[r²SCAN] an O vacancy with added N near the interface of amorphous Al2O3 on amorphous InGaZn4O7, 0.1 Å into the amorphous Al2O3 from interface 1 (remark: one site in one model; one charge is only metastable; the glass itself may hold the carrier; a lower electronic state wasn't relaxed; includes a wider rearrangement of the stack; the same calculation in HSE06 missed its lab check): Et − Ev (+3/+2), a-InGaZn4O7 = -0.23 eV
[TASK] missing O atom with 2 H atoms added, near the boundary of amorphous HfO2 on amorphous InGaZn4O7, 1.0 Å into the amorphous HfO2 from interface 1 (remark: one site in one model; one charge is only metastable; a nearby site is lower; a lower state of another sort isn't counted; the same calculation in HSE06 missed its lab check): Et − Ev (+2/+1), a-InGaZn4O7 = 3.96 eV